HSE06 hybrid DFT run on β-trisilicon tetranitride, Ge_Si–C_N complex finished: total spin moment for q = +1 = 0 Bohr magnetons, total spin moment for q = 0 = 1 Bohr magnetons, total spin moment for q = -1 = 0 Bohr magnetons